Calculated properties

Ge2Ga2S5 in P-3m1, -2.4% biaxial strain in the (0001) plane by LDA -> atomic volume 18 A^3/atom
C14H8AuBi6O2 in P-1, at 3 GPa by HSE06+D3(BJ) -> atomic volume 13 A^3/atom